Computed values

When RuCl2(CO)3* on Al-terminated RuAl(100) precovered with 14.9 Al*/nm² (1.07 nm² cell) is calculated with rev-vdW-DF2 (remark: it may split as it lands; the layer is metastable), the shortest Ru–Al bond length between adsorbate and surface is 2.39 Å, the shortest C–Al bond length between adsorbate and surface is 2.04 Å, the shortest O–Al bond length between adsorbate and surface is 1.82 Å, the shortest Cl–Al bond length between adsorbate and surface is 2.23 Å, the longest Ru–C bond in the adsorbed species is 2.30 Å and the longest C–O bond in the adsorbed species is 1.50 Å.